DFT results

compound & symmetry & system & functional & remark & result \\
\hline
ZrAl$_2$ & P6/mmm, #191 & - & WC+SOC & doubtful & mean Fermi velocity ⟨v$_F$⟩ 6.177 10⁵ m/s \\
CaYIr$_2$ & P4/mmm, #123 & - & DFT-r2SCAN & doubtful & mean Fermi velocity ⟨v$_F$⟩ 7.044 10⁵ m/s \\
PtRhIn$_2$ & P4/mmm, #123 & - & DFT-r2SCAN & doubtful & mean Fermi velocity ⟨v$_F$⟩ 7.044 10⁵ m/s \\
AgAuSn$_2$ & P4/mmm, #123 & on the lattice of AgInSn2 & DFT-r2SCAN & doubtful & mean Fermi velocity ⟨v$_F$⟩ 8.281 10⁵ m/s \\
Nb$_2$MoZn & P4/mmm, #123 & - & PBEsol+SOC & doubtful & mean Fermi velocity ⟨v$_F$⟩ 3.900 10⁵ m/s \\
AuInSb$_2$ & P4/mmm, #123 & - & DFT (LDA) & doubtful & mean Fermi velocity ⟨v$_F$⟩ 7.774 10⁵ m/s \\
ordered W$_{0.5}$Mo$_{0.5}$Pt & Pmmm, #47 & on the lattice of WMoRh2 & DFT-HSE06 & doubtful & mean Fermi velocity ⟨v$_F$⟩ 4.424 10⁵ m/s \\
Ni2CuAl & P4/mmm & - & DFT (LDA) & doubtful & mean Fermi velocity ⟨v$_F$⟩ 4.399 10⁵ m/s \\
TaPd$_2$ & Immm, #71 & +2.4% biaxial strain in the (001) plane & DFT-r2SCAN & - & mean Fermi velocity ⟨v$_F$⟩ 5.138 10⁵ m/s; elastic strain energy 19.84 meV/atom; mean in-plane normal stress in the tension-positive convention 8.362 GPa \\
AgAuIn$_2$ & P4/mmm, #123 & at 10 GPa & WC & doubtful & mean Fermi velocity ⟨v$_F$⟩ 10.42 10⁵ m/s \\
Ba2SrNa & F-43m & - & WC & doubtful & mean Fermi velocity ⟨v$_F$⟩ 2.366 10⁵ m/s \\
MgGa$_3$ & Pm$\bar{3}$m, #221 & - & HISS+SOC & doubtful & mean Fermi velocity ⟨v$_F$⟩ 13.77 10⁵ m/s \\
AuInAg2 & P4/mmm & - & DFT (LDA) & doubtful & mean Fermi velocity ⟨v$_F$⟩ 9.789 10⁵ m/s \\
RhSn & P6$_3$/mmc, #194 & - & optB88-vdW & doubtful & mean Fermi velocity ⟨v$_F$⟩ 7.491 10⁵ m/s \\
Ir$_2$CdAl & P4/mmm, #123 & on the lattice of Ir2ZnAl & DFT-PBEsol & doubtful & mean Fermi velocity ⟨v$_F$⟩ 7.912 10⁵ m/s \\
SnCu & R$\bar{3}$m, #166 & - & DFT-HSE06 & doubtful & mean Fermi velocity ⟨v$_F$⟩ 14.36 10⁵ m/s \\